Simulation summary

1. β-indium monoselenide [#194], Se-site W, 1 in 16: LDA cell spin magnetic moment 0.001 μ_B, highest spin moment of any atom 0.000 μ_B
2. HfPdAs(10-10) surface [#189], 17.2 Å film: HSE DOS within ~0.2 eV of E_F 0.466 states/eV per atom
3. Y2MnGa8 [Cmmm], La substituting for Y, 1 in 6: v2-sregTM DOS within ~0.4 eV of E_F 0.448 states/eV per atom, spin polarization around the Fermi energy -25.88 %, cell spin magnetic moment 5.499 μ_B, highest spin moment of any atom 2.045 μ_B
4. GdCoSi3 [#42]: r²SCAN polycrystalline P-wave velocity 6.067 km/s, isotropic aggregate V_S 3.523 km/s, elastic Debye temperature θ_D 465.6 K
5. BaAu3Si [#12], neutral Si antisite on the Au site (8-fold site), 30-atom cell, from the pure elements: r²SCAN defect formation enthalpy ΔH_f 1.27 eV
6. Zr4NiZn3(110) surface [#123], 6.9 Å film: GGA-PBEsol surface energy 1.80 J m-2
7. Zr2Si (dizirconium silicide) [#139], (100) surface, 5.8 Å film: SG4 vacuum work function 3.44 eV
8. Sc2Cu2Zn3(100) surface [#12], 4.2 Å film: PET-OMat-S (machine-learned potential) surface energy 1.23 J m-2
9. Y3NiCu2Al3 [#157], neutral Cu antisite on the Y site, 27-atom cell: PBEsol+DMFT largest long-lived d-shell local moment in the paramagnetic state 0.059 μ_B, maximum instantaneous local moment of a d shell 0.995 μ_B
10. BaAgSbSe3 [P21/m], (010) surface, 12.7 Å film: GGA-PBEsol surface energy 0.47 J m-2
11. TiMo4 [R-3m], Ta substituting for Ti, 1 in 7: LDA (remark: doubtful: it includes the strain energy of another functional's geometry) substitution energy 0.21 eV
12. Nb4W2SiGe3 [#38]: HSE DOS within ~0.4 eV of E_F 0.461 states/eV per atom, excess enthalpy over a mechanical mixture of P4/mbm Nb2WSi2 and P4/mbm Nb2WGe2 -0.003 meV atom⁻¹
13. Rb2LaBiSe4 [#10], neutral Rb vacancy (site 2 of 2), 32-atom cell, from the pure elements: MACE-MPA-0 (machine-learned potential) defect formation enthalpy ΔH_f 2.52 eV
14. BeCdGe2As4 [#82]: PET-MAD-S 1.6 (machine-learned potential) compression modulus 65 GPa
15. In3Al3As4Sb2 [Cm], Pb substituting for In (next to 2 As and 2 Sb), 1 in 9: PBEsol+D3 calculated E_LUMO − E_HOMO 0.000 eV
16. CuTiZrS4 [#74]: r²SCAN+D3(BJ)-ATM DOS within ~0.4 eV of E_F 0.454 states/eV per atom
17. B2PSb [#160], P-site Ge (site 2 of 2), 1 in 18: HSE calculated largest eigenvalue gap in the neighborhood of the Fermi level 0.914 eV, calculated E_LUMO − E_HOMO 0.000 eV
18. rutile TiO2 [P42/mnm], (110) surface, 9.8 Å film: MACE-MPA-0 (machine-learned potential) surface energy 0.57 J m-2; vs experimental value: TiO2 (rutile, P42/mnm): mean surface energy 2.2 J/m² (anhydrous surface)
19. NbMnFeAl [#216]: GGA-PBEsol elastic tensor component C12 148.0 GPa, elastic tensor component C44 122.0 GPa, highest spin moment of any atom 0.675 μ_B, Hill-averaged Poisson ratio 0.276, polycrystalline P-wave velocity 6.998 km/s, isotropic aggregate V_S 3.891 km/s
20. Ta2WMoS8 [#156], neutral S antisite on the W site, 48-atom cell: v2-sregTM DOS within ~0.4 eV of E_F 0.411 states/eV per atom
21. Rb2PdI6 [I4/m], (101) surface, 6.3 Å film: SevenNet-0 (machine-learned potential) (remark: doubtful) surface energy 0.03 J m-2
22. Au2Al, (001) film, about 11 Å thick, with Ag for the outermost Au: HSE calculated band-gap energy 0.00 eV
23. Pt4NiCu5, (100) film, about 13 Å thick (on the ordered crystal's own axes): GGA-PBEsol magnetization M 0.12 μB/atom
24. Ca4S3 [#166]: r²SCAN calculated band-gap energy 0.00 eV
25. In6Ga2P3As5 [#1]: HSE calculated largest eigenvalue gap in the neighborhood of the Fermi level 0.800 eV, calculated E_LUMO − E_HOMO 0.800 eV
26. Sc2CrC2(001) surface [#12], 16.5 Å film: GGA-PBEsol DOS within ~0.2 eV of E_F 0.622 states/eV per atom
27. Na5PuO6 [#12], O-site S (site 1 of 2), 1 in 18: r²SCAN (remark: doubtful: it includes the strain energy of another functional's geometry) substitution energy 2.89 eV
28. Fe3Pd13 [#38], Pd-site Ag (site 3 of 7), 1 in 26: HSE (remark: doubtful: it includes the strain energy of another functional's geometry) substitution energy 0.37 eV
29. Sn2HfSiO6 [#146], sheet, 2 layers: rMS-RPBEl (remark: doubtful) ionization potential 4.79 eV
30. Mg3La4Y [P4/mmm], (110) surface, 10.9 Å film: vdW-DF-cx vacuum work function 2.21 eV
31. BaLaNiRuO6 [#82], Ru-site Ga, 1 in 4: r²SCAN+rVV10 cell spin magnetic moment 15 μ_B, highest spin moment of any atom 1.761 μ_B
32. Ag2HgGeTe4 [I-4], Co substituting for Ag (site 1 of 2), 1 in 8: r²SCAN (remark: doubtful: the moment doesn't fit the electron count, so bands are partly filled on this k-mesh) cell spin magnetic moment 2.37 μ_B, highest spin moment of any atom 2.135 μ_B